Simulation summary

crystal  case  functional  smallest-magnitude principal ⁹Be hyperfine value [MHz]  ⁹Be hyperfine tensor principal value intermediate in absolute size [MHz]  ⁹Be hyperfine eigenvalue with the largest magnitude [MHz]
GaN (gallium nitride)  Mn–Be complex (Mn_Ga–Be_i), charge +1, spin 5/2, about Cs symmetry, nucleus: Be with 3 N at 1.66 to 1.72 Å, 4 Ga at 2.27 to 2.61 Å and 1 Mn at 2.28 Å, part of the defect, 2.28 Å from the atom with the most spin  HSE06  -1.18  1.22  1.35